Calculated properties

Silicon on the niobium site (SiNb) in NbS (niobium(II) sulfide) (P3m1) (site fraction 1/18) was studied in r2SCAN+SOC, where its average DOS within approximately ±0.4 eV of the Fermi level equals 0.577 states/eV per atom. S substituting for Cl (site 2 of 2) in Na2CaPbCl6 (R3) (1 in 18) was studied in r2SCAN+rVV10, where its substitutional energy equals 3.07 eV. Within r2SCAN+D3(BJ)+SOC, Bi substituting for Te in CuZn2GaTe4 (I-42m) (1 in 16) (remark: doubtful: it includes the strain energy of another functional's geometry) is found to have a substitutional energy of 1.56 eV. Within r2SCAN, a neutral copper vacancy defect (VCu) in Pt-Cu-Ga compound Pt₉Cu₂Ga (P4/mmm) (vs. pure elements, 48 atoms/cell) is found to have a formation energy of 1.08 eV. Within BEEF-vdW, the (10-10) surface of La-Ir-Pd-Sn compound La₃IrPd₂Sn₃ (P-62m) (19.6-Å-thick slab) is found to have an average DOS within approximately ±0.2 eV of the Fermi level of 0.490 states/eV per atom. Within r2SCAN+SOC, sodium on the molybdenum site (NaMo) in γ-molybdenum monocarbide (P-6m2) (site fraction 1/18) is found to have an average DOS within approximately ±0.4 eV of the Fermi level of 0.293 states/eV per atom. The (100) surface of Li2BaAs2 (I4/mmm) (13.5 Å film) was studied in PBEsol, where its surface energy γ equals 0.87 J/m2. Indium on the vanadium site (In_V) (site 1 of 2) in V₄GaSiN₂ (P-6m2) (site fraction 1/16) was studied in rSCAN (remark: doubtful: it includes the strain energy of another functional's geometry), where its substitutional energy equals 4.34 eV. Within MS2, a slab cut parallel to the (010) plane of KCNS (~13 Å thick) is found to have an electron affinity (EA) of 1.50 eV. Within PBEsol, cobalt on the rhodium site (CoRh) in Ti-Ir-Rh compound TiIr₆Rh (Fm-3m) (site fraction 1/4) is found to have an average DOS within approximately ±0.4 eV of the Fermi level of 0.867 states/eV per atom, a spin polarization around the Fermi energy of 0.66 % and a maximum local spin moment of 1.338 μ_B. Within r2SCAN, a neutral tin vacancy defect (VSn) (site 3 of 3) in hafnium tin oxide HfSn₃O₈ (Cm) (vs. pure elements, 36 atoms/cell) is found to have a formation energy of 11.82 eV. Ca₂Ag₂CoO₂S₂ (I4/mmm) was studied in PBEsol, where its lattice constant a equals 3.846 Å, its lattice constant c equals 18.31 Å, its density equals 5.529 g/cm³, its mean nearest-neighbor separation equals 2.385 Å and its average distance d_avg from Ag to the 8 nearest atoms equals 2.708 Å.